Task: estimate the HSE06 hybrid DFT result for V_Te in β-tellurium(VI) oxide (remark: further charges may be stable).
Answer: (+4/+3) thermodynamic transition level above the valence band edge 1.36 eV, (+4/+3) thermodynamic transition level below the conduction band edge 1.57 eV, (+3/+2) thermodynamic transition level above the valence band edge 1.58 eV, (+3/+2) thermodynamic transition level below the conduction band edge 1.35 eV, (+2/+1) thermodynamic transition level above the valence band edge 2.06 eV and (+2/+1) thermodynamic transition level below the conduction band edge 0.87 eV

Q: What does PBE0 give for the (Ca_Hf + La_Hf) complex in monoclinic hafnium(IV) oxide [P21/c, #14] (remark: the host may rearrange around Ca_Hf–La_Hf(-1))?
A: The (-1/-3) thermodynamic transition level above the valence band edge is 2.18 eV.